[r2SCAN+rVV10] HfZrTiTeS5 (space group No. 1): hole mass (harmonic mean over directions) = 0.332 m_e
[PET-OMat-S (machine-learned potential)] La2Pd2Sn (space group No. 71): formation energy = -0.90 eV/atom
[HSE06] LiAgS (space group No. 31): computed band gap = 1.93 eV
[r2SCAN+D3(BJ)] Ba2CuZn (space group No. 160): lowest optical phonon at the zone centre (negative if imaginary) = 36.50 cm⁻¹